Computed values

Compound	Case	Method	Remark	Result
the reaction Al(CH3CH(CH2)CH3)2(acac)* → Al(CH3CH(CH2)CH3)(acac)* + CH3CH(CH2)CH3* on Al-terminated θ-CuAl2(001)	acac: acetylacetonate	rev-vdW-DF2	the saddle has no imaginary mode on a rigid slab	Al-C distance in the transition state (breaking bond) 2.27 Å; net Bader charge on the adsorbate in the transition state -1.79 e; zero-point correction to the forward barrier -0.03 eV
elementary step Al(CH$_3$)$_2$Cl* → Al(CH$_3$)Cl* + CH$_3$* on NiAl(110) with mixed Al/Ni termination	-	rev-vdW-DF2	-	Al-C distance in the transition state (breaking bond) 2.88 Å; magnitude of the transition state's imaginary frequency (rigid slab) 74 cm-1; net Bader charge on the adsorbate in the transition state -0.22 e; zero-point correction to the forward barrier -0.01 eV